First-principles data

With HSE06, we obtain for tetragonal KAg2SbSe4(100) surface (I-42m) (14.0 Å film) a slab thickness between the outermost nuclei of 13.74 Å and a shortest interatomic contact of 2.474 Å.
Calculations on orthorhombic CsHO(110) surface (Pnma) (9.2 Å film) with HSE06 yield a slab thickness between the outermost nuclei of 9.331 Å and a shortest interatomic contact of 0.959 Å.